Calculated properties

compound & space group & case & method & remark & result \\
\hline
monoclinic zirconia & P2$_1$/c, monoclinic & Y-Nb pair (Y$_{Zr}$–Nb$_{Zr}$), minimum-energy configuration at every charge state & HSE06 hybrid DFT & its two charges lie on unlike sites or axes; not checked against measurements & transition level ε(0/−) measured from the VBM 4.05 eV; dε(0/-1)/dP, referenced to the VBM 10 meV/GPa; rate of change with pressure of E$_C$ − E$_T$ for the (0/-1) level -13 meV/GPa \\
F_Se in free-standing puckered monolayer SnSe & - & - & rev-vdW-DF2 & an unsure charge correction; such values missed their lab check & transition level ε(−/2−) measured from the VBM 1.53 eV; transition level ε(−/2−) measured down from the CBM -0.52 eV; CTL (-1/-2) w.r.t. vacuum -3.00 eV \\
P on Mo's site in free-standing monolayer 2H-MoS2 & - & - & r²SCAN+rVV10 & such values missed their lab check & transition level ε(+/0) measured from the VBM 0.10 eV; transition level ε(+/0) measured down from the CBM 1.67 eV; CTL (+1/0) w.r.t. vacuum -6.06 eV; transition level ε(0/−) measured from the VBM 1.00 eV; transition level ε(0/−) measured down from the CBM 0.77 eV; CTL (0/-1) w.r.t. vacuum -5.16 eV \\
ordered Mg$_{0.5}$Zn$_{0.5}$Se & P$\bar{4}$m2, tetragonal & substitutional B impurity at the Mg site, alloy with ordered site occupancies & r²SCAN+rVV10 with HSE06 band edges & a charge may not be stable; the host's gap may be too narrow; this method missed its lab check & transition level ε(+/−) measured from the VBM 2.88 eV; transition level ε(+/−) measured down from the CBM 0.07 eV \\
β-silicon nitride & - & P-P pair (P$_{Si}$–P$_{Si}$), total spin moment of 1 μB in the +1 charge state and 0 μB in the 0 charge state, with a metastable structure in the +1 charge state & DD-r²SCAN & it has rearranged away from the named sites; one charge is never the lowest (negative U) & transition level ε(+/0) measured from the VBM 2.36 eV; transition level ε(+/0) measured down from the CBM 4.60 eV \\
ordered Mg$_{0.125}$Zn$_{0.875}$Se & F$\bar{4}$3m, cubic & substitutional B impurity at the Se site, site 16e of an ordered alloy, 4 Zn neighbours, ⟨d⟩ = 2.47 Å & G₀W₀@r²SCAN + r²SCAN relaxation energies & the host's gap may be too narrow; not converged with the cell's size; not checked against measurements & transition level ε(3+/0) measured from the VBM 1.14 eV \\
Al substitutional at the Sn site of freestanding single-layer SnO & - & - & r²SCAN+rVV10 + spin-orbit coupling & such values missed their lab check & transition level ε(+/0) measured from the VBM 2.12 eV; transition level ε(+/0) measured down from the CBM 1.29 eV; CTL (+1/0) w.r.t. vacuum -3.74 eV \\
ordered Ga$_{0.75}$Al$_{0.25}$P & P$\bar{4}$3m, cubic & substitutional Ru impurity at the Al site, alloy with ordered site occupancies & HSE06 hybrid DFT & less sure for a partly filled d or f shell & transition level ε(+/0) measured from the VBM 1.04 eV; transition level ε(+/0) measured down from the CBM 1.25 eV; transition level ε(0/−) measured from the VBM 1.41 eV; transition level ε(0/−) measured down from the CBM 0.87 eV; transition level ε(−/2−) measured from the VBM 1.97 eV; transition level ε(−/2−) measured down from the CBM 0.32 eV \\
corundum (alumina) & - & oxygen divacancy (V$_{O}$–V$_{O}$), M$_{tot}$ = 1 μ_B at q = +1, M$_{tot}$ = 0 μ_B at q = 0 & HISS & this method missed its lab check & transition level ε(+/0) measured from the VBM 5.09 eV; transition level ε(+/0) measured down from the CBM 4.36 eV \\
diamond cubic silicon & Fd$\bar{3}$m, cubic & Sn-N pair (Sn$_{Si}$–N$_{Si}$), M$_{tot}$ = 1 μ_B at q = 0, M$_{tot}$ = 0 μ_B at q = -1 & r2SCAN meta-GGA & this method missed its lab check & transition level ε(0/−) measured from the VBM 0.72 eV; transition level ε(0/−) measured down from the CBM 0.05 eV \\
InAl3P4 & P-43m & Sn on P's site, an ordered alloy & r²SCAN with HSE06 band edges & a charge may not be stable; the host's gap may be too narrow; this method missed its lab check & transition level ε(2+/+) measured from the VBM 0.23 eV; transition level ε(2+/+) measured down from the CBM 2.17 eV \\
B-niobium pentoxide & C2/c, monoclinic & F interstitial & HSE06 hybrid DFT & a lower state may be missing; the host's gap is unsure; the guest may have taken a host atom's site; this method missed its lab check & transition level ε(4+/2+) measured from the VBM 1.24 eV; transition level ε(4+/2+) measured down from the CBM 2.84 eV; transition level ε(2+/+) measured from the VBM 2.01 eV; transition level ε(2+/+) measured down from the CBM 2.07 eV; transition level ε(+/−) measured from the VBM 2.18 eV; transition level ε(+/−) measured down from the CBM 1.90 eV \\
orthorhombic antimony selenide & Pnma, orthorhombic & Cu interstitial & r²SCAN+rVV10 with HSE06 band edges & a lower state may be missing; less sure for a partly filled d or f shell & transition level ε(+/−) measured from the VBM 1.14 eV; transition level ε(+/−) measured down from the CBM 0.27 eV \\
silicon carbodiimide nitride & Aea2, orthorhombic & substitutional Re impurity at the C site & DD-RSH-CAM & spin-orbit coupling matters here, and is left out; less sure for a partly filled d or f shell; the carriers may be the host's own; a charge may not be stable & transition level ε(3+/2+) measured from the VBM 0.72 eV; transition level ε(3+/2+) measured down from the CBM 6.73 eV; transition level ε(−/3−) measured from the VBM 5.72 eV; transition level ε(−/3−) measured down from the CBM 1.74 eV \\
Si_Se in free-standing monolayer 1T-HfSe$_2$ & - & - & r²SCAN+rVV10 & such values missed their lab check & transition level ε(2+/+) measured from the VBM 0.33 eV; transition level ε(2+/+) measured down from the CBM 0.62 eV; CTL (+2/+1) w.r.t. vacuum -5.57 eV; transition level ε(+/0) measured from the VBM 0.52 eV; transition level ε(+/0) measured down from the CBM 0.43 eV; CTL (+1/0) w.r.t. vacuum -5.38 eV \\
an extra Ru atom in amorphous La2Hf2O7 & - & mean over cells' lowest sites & DD-PBE0 on r²SCAN geometries & not checked against measurements; a learned potential made the glass & transition level ε(4+/2+) measured from the VBM 2.31 eV; transition level ε(2+/+) measured from the VBM 3.05 eV; transition level ε(+/0) measured from the VBM 3.43 eV; transition level ε(0/−) measured from the VBM 4.45 eV \\
an extra Ag atom in hydrogenated amorphous silicon carbonitride (SiCN:H) with 39% H & - & mean over cells' lowest sites & HSE06 on r²SCAN geometries & not checked against measurements; the glass is a bond-switching model; charge or spin leaves the guest in some cells; an electronic state is unsure; inside a band & transition level ε(2+/+) measured from the VBM -0.15 eV \\
β-Ga2O3 & C2/m & C on O's site next to interstitial Ga, in its lowest form at each charge & r2SCAN meta-GGA & its two charges lie on unlike sites or axes; not checked against measurements & transition level ε(3+/+) measured from the VBM 1.06 eV; dε(+3/+1)/dP, referenced to the VBM 1 meV/GPa; rate of change with pressure of E$_C$ − E$_T$ for the (+3/+1) level 44 meV/GPa \\
α-molybdenum trioxide & - & substitutional Au impurity at the Mo site & r²SCAN+rVV10 with HSE06 band edges & spin-orbit coupling matters here, and is left out; less sure for a partly filled d or f shell; a charge may not be stable; an unsure finite-size correction; the carriers may be the host's own; the host's gap is unsure & transition level ε(4−/5−) measured from the VBM 3.18 eV; transition level ε(4−/5−) measured down from the CBM 0.06 eV \\
cubic yttrium oxide & - & substitutional Ir impurity at the Y site, lattice site of multiplicity 8 and Wyckoff letter a, bonded to 6 O, bond lengths averaging 2.28 Å & DD-RSH-CAM & spin-orbit coupling matters here, and is left out; less sure for a partly filled d or f shell; the carriers may be the host's own; a charge may not be stable; the host's gap may be too wide & transition level ε(3−/4−) measured from the VBM 6.45 eV; transition level ε(3−/4−) measured down from the CBM 0.63 eV \\
cubic diamond (carbon) & - & C-Ge pair (C$_{i}$–Ge$_{C}$), minimum-energy configuration at every charge state & DD-r²SCAN & the spin is unsure & transition level ε(0/−) measured from the VBM 3.26 eV; dε(0/-1)/dP, referenced to the VBM 0 meV/GPa; rate of change with pressure of E$_C$ − E$_T$ for the (0/-1) level 6 meV/GPa \\
rhombohedral barium titanate & - & substitutional Mn impurity at the Ba site & HSE06 hybrid DFT & less sure for a partly filled d or f shell; an unsure finite-size correction; the host's gap is unsure; this method missed its lab check & transition level ε(5+/+) measured from the VBM 0.63 eV; transition level ε(5+/+) measured down from the CBM 3.52 eV \\
IGZO & P2/m, monoclinic & Sn-Li pair (Sn$_{In}$–Li$_{Zn}$), ordered-cation cell, In site, coordination number 6 (O), d$_{avg}$ = 2.19 Å, M = 2 μB (q = +2), M = 1 μB (q = +1) & HSE06 hybrid DFT & the pair isn't bound at some charges; one charge would lose its carrier to a band & transition level ε(2+/+) measured from the VBM -0.04 eV; transition level ε(2+/+) measured down from the CBM 3.06 eV \\
ordered Ga$_{0.125}$Al$_{0.875}$N & Cm, monoclinic & substitutional Au impurity at the Al site, ordered alloy, Wyckoff position 2a, coordinated by 4 N at an average distance of 1.90 Å & DD-RSH-CAM & spin-orbit coupling matters here, and is left out; less sure for a partly filled d or f shell; a charge may not be stable & transition level ε(4+/+) measured from the VBM 0.25 eV; transition level ε(4+/+) measured down from the CBM 5.74 eV \\